Crystal  Space group  Theory  Remark  E$_{form}$ [eV atom⁻¹]
Ba3Cu2O6  I4/mmm  optPBE-vdW  doubtful: it includes the strain energy of another functional's geometry  -1.90
monoclinic In$_2$AlGa$_3$N$_6$ (indium aluminum gallium nitride)  Pm, No. 6  PET-MAD-S 1.6+D3(BJ) (machine-learned potential)  -  -0.65